Q: What does PBE+D4 give for Sr2CaF6 [Immm] (remark: doubtful)?
A: The hole mass (harmonic mean over directions) is 2.381 m_e.

Q: What does PW91+U give for W3MoO12 [P4] (biaxial ε_∥ = -3%, (001) plane)?
A: The hole mass (harmonic mean over directions) is 1.302 m_e.

Q: What does r2SCAN give for InAlO3 [P6_3/mmc] (biaxial ε_∥ = +2%, (0001) plane)?
A: The hole mass (harmonic mean over directions) is 1.411 m_e, the energy relative to the unstrained cell is 8.782 meV/atom and the mean in-plane stress, positive in tension is 6.252 GPa.

Task: estimate the PBE+D3(BJ) result for a two-dimensional (2D) nanosheet of CdI2.
Answer: hole mass (harmonic mean over directions) 0.864 m_e

Task: estimate the RPBE result for trigonal LiNbO3 (+1.5% (0001) biaxial strain, out-of-plane dimension fixed).
Answer: hole mass (harmonic mean over directions) 2.362 m_e, energy relative to the unstrained cell 2.707 meV/atom and mean in-plane stress, positive in tension 2.846 GPa

Q: What does r2SCAN give for tetragonal Ruddlesden-Popper Sr3Hf2O7 (+1.6% (001) biaxial strain, out-of-plane dimension fixed)?
A: The hole mass (harmonic mean over directions) is 1.478 m_e, the energy relative to the unstrained cell is 8.255 meV/atom and the mean in-plane stress, positive in tension is 5.383 GPa.

Task: estimate the LDA result for ZnSc2O4 [Fd-3m].
Answer: hole mass (harmonic mean over directions) 0.957 m_e

Task: estimate the LDA result for PbSb2O6-type CaSb2O6 [P-31m].
Answer: hole mass (harmonic mean over directions) 3.073 m_e